Computed values

Calculations on SrMnSn (P4/nmm) (at 2 GPa) with GGA-PBEsol yield a highest spin moment of any atom of 3.552 μB.
Calculations on KNp$_{2}$Se$_{6}$ (Immm) with HSE yield a highest spin moment of any atom of 2.987 μB.